- Sc2Co3Al, (10-10) film, about 9 Å thick (on the ordered crystal's own axes), with Ir for the outermost Co: DFT-PBEsol magnetic moment per atom 0.1 μ_B/atom